Simulation summary

formula  system  theory  remark  result
Pca2_1 ZrO2 (001) slab in vacuum (4 cation layers)  polar axis c, with 2 H2O taken up on each face per 27 Å² cell, faces named by its polarization as cut  r²SCAN+rVV10  this method missed its lab check; the film left that phase as it relaxed, and what it became depends on the search; rough, as the bare film leaves this phase  integral adsorption energy per H2O, starting from the uncovered film (negative for exothermic uptake) -1.564 eV
substrate-free HfO2 film 6 cation layers thick, cut parallel to the (110) plane of the tetragonal P42/nmc crystal  indexed on a 3.6 × 3.6 × 5.2 Å cell, with 1 × (O replaced by 2 F) on each face per 26 Å² cell  LDA on r²SCAN+rVV10 geometries  not checked against measurements; it may have no barrier to the lower form; the bare film was held to its symmetry; only metastable  ΔE per O → 2 F exchange vs. the bare slab (HF in, H2O out, negative if favorable) -2.897 eV
Pca2_1 Hf0.5Zr0.5O2 (101) slab in vacuum (8 cation layers)  polar axis c, Hf and Zr in alternate planes, at -3% biaxial strain, with 1 × (OH⁻ added on the positive face and H⁺ added on the negative face) per 35 Å² cell  HSE06 on r²SCAN+rVV10 geometries  not checked against measurements; rough, as the bare film leaves this phase  E_ads per charge pair put on the faces of the bare film by taking up H2O (negative if favourable) -2.380 eV